Calculated properties

hydroxylated monoclinic ZrO2(-111), with 4.5 bridging OH per nm², carrying the product of Ru(dmbd)(CO)3 → Ru(dmbd)(CO)2* + CO, H2 adsorbed, supercell area 1.33 nm², p_gas = 10 Pa by transition-state theory on optB88-vdW//r2SCAN+rVV10 (remark: not checked against measurements) → lg θeq for molecular adsorption at 250 °C, with no reactions considered -7.8
amorphous HfO2 with 6.7 OH/nm², dimethylbis(methylcyclopentadienyl)hafnium adsorbed on a full inhibitor layer of acetylacetone (enol) (bound by Hacac + OH* → C5H7O2* + H2O; 3.3 per nm²), less one molecule per cell,, supercell area 1.19 nm², p_gas = 10 Pa by transition-state theory on rev-vdW-DF2//r2SCAN+rVV10 (remark: not checked against measurements; one patch of a glass that a learned potential made; with estimated vibrations) → lg θeq for molecular adsorption at 250 °C, with no reactions considered -9.3
bare ruthenium(0001), HfCl4 adsorbed on a full inhibitor layer of 1,3-diisopropylimidazol-2-ylidene (bound by IiPr → C9H15N2* + ½ H2; 1.9 per nm²), supercell area 1.57 nm², p_gas = 10 Pa by transition-state theory on r2SCAN+rVV10 (remark: not checked against measurements; with estimated vibrations) → lg θeq for molecular adsorption at 250 °C, with no reactions considered -8.7
bare W(110), MoCl5 adsorbed on a full inhibitor layer of benzenethiol (bound by PhSH → C6H5S* + ½ H2; 2.0 per nm²), less one molecule per cell,, 1.48 nm² cell, gas at 10 Pa by transition-state theory on rev-vdW-DF2//r2SCAN+rVV10 (remark: not checked against measurements; with estimated vibrations) → lg θeq for molecular adsorption at 400 °C, with no reactions considered 0.0
amorphous SiO2 with 4.1 OH/nm², tris(cyclopentadienyl)lanthanum adsorbed on a full inhibitor layer of (dimethylamino)trimethylsilane (bound by SiMe3(NMe2) + H* → SiC3H9* + C2H7N; 2.8 per nm²), less one molecule per cell,, supercell area 1.45 nm², p_gas = 10 Pa by transition-state theory on ωB97M-V//r2SCAN+rVV10 (remark: not checked against measurements; one patch of a glass that a learned potential made; the slab has a lower form; with estimated vibrations) → lg θeq for molecular adsorption at 250 °C, with no reactions considered -2.9
bare platinum(111), H2O adsorbed on a full inhibitor layer of acetic acid (bound by AcOH → C2H3O2* + ½ H2; 7.2 per nm²), supercell area 1.67 nm², p_gas = 10 Pa by transition-state theory on r2SCAN+rVV10 (remark: this method missed its lab check on layers' densities and losses; includes a rearrangement of the surface) → lg θeq for molecular adsorption at 250 °C, with no reactions considered -5.8
H-terminated Si0.5Ge0.5(100)-(2×1) (one H per dimer atom), bis(cyclopentadienyl)ruthenium adsorbed, supercell area 1.22 nm², p_gas = 10 Pa by transition-state theory on rev-vdW-DF2//r2SCAN+rVV10 (remark: not checked against measurements; one random arrangement of the alloy) → lg θeq for molecular adsorption at 250 °C, with no reactions considered -8.0
Al2O3 (amorphous, bare surface), bis(ethylcyclopentadienyl)ruthenium adsorbed on a full inhibitor layer of aniline (bound by aniline → C6H6N* + H*; 2.7 per nm²), less one molecule per cell,, supercell area 1.11 nm², p_gas = 10 Pa by transition-state theory on r2SCAN+rVV10 (remark: not checked against measurements; crowded by its periodic images; one patch of a glass that a learned potential made; with estimated vibrations) → lg θeq for molecular adsorption at 250 °C, with no reactions considered -2.7
clean TiN(100) surface, MoCl5 adsorbed on a full inhibitor layer of isopropanol (bound by iPrOH → C3H7O* + ½ H2; 5.0 per nm²), less one molecule per cell,, supercell area 1.78 nm², p_gas = 10 Pa by transition-state theory on optB88-vdW//r2SCAN+rVV10 (remark: not checked against measurements; with estimated vibrations) → lg θeq for molecular adsorption at 400 °C, with no reactions considered 0.0
clean (111) face of CoSi2 exposing a Si-Co-Si triple layer, MoO2Cl2 adsorbed on a full inhibitor layer of aniline (bound by aniline → C6H6N* + H*; 3.6 per nm²), less one molecule per cell,, supercell area 1.10 nm², p_gas = 10 Pa by transition-state theory on r2SCAN+rVV10 (remark: not checked against measurements; with estimated vibrations) → lg θeq for molecular adsorption at 400 °C, with no reactions considered 0.0
bare copper(100), MoCl5 adsorbed on a full inhibitor layer of (dimethylamino)trimethylsilane (bound by SiMe3(NMe2) → SiC5H14N* + ½ H2; 2.0 per nm²), less one molecule per cell,, supercell area 1.01 nm², p_gas = 10 Pa by transition-state theory on r2SCAN+rVV10 (remark: not checked against measurements; with estimated vibrations) → lg θeq for molecular adsorption at 400 °C, with no reactions considered 0.0
amorphous WO3 with 4.1 OH per nm² (a model of tungsten's native oxide), carrying the product of O-H* + Ru(EtCp)(NC4H4) → O-Ru(EtCp)* + pyrrole, H2 adsorbed, 1.46 nm² cell, gas at 10 Pa by transition-state theory on optB88-vdW//r2SCAN+rVV10 (remark: not checked against measurements; includes a rearrangement of the surface; one patch of a glass that a learned potential made; the reference surface relaxed to a lower form) → lg θeq for molecular adsorption at 250 °C, with no reactions considered -7.2